Computed values

Task: estimate the r2SCAN result for Be4 Li1 Pt1 (F-43m, No. 216).
Answer: average QTAIM atomic volume of Li 2.8 Å3, average QTAIM atomic volume of Pt 30.7 Å3 and average QTAIM atomic volume of Be 2.6 Å3

Q: What does r2SCAN give for Hf5 In1 Rh6 (Immm, No. 71)?
A: The average QTAIM atomic volume of Hf is 13.0 Å3, the average QTAIM atomic volume of Rh is 20.5 Å3 and the average QTAIM atomic volume of In is 17.2 Å3.

Q: What does r2SCAN give for Sr2CuO4 (I4/mmm)?
A: The average QTAIM atomic volume of Sr is 15.9 Å3, the average QTAIM atomic volume of Cu is 6.9 Å3 and the average QTAIM atomic volume of O is 13.0 Å3.

Task: estimate the r2SCAN result for In3 La1 Pt3 (P6<sub>3</sub>/m, No. 176).
Answer: average QTAIM atomic volume of La 20.8 Å3, average QTAIM atomic volume of Pt 24.4 Å3 and average QTAIM atomic volume of In 22.6 Å3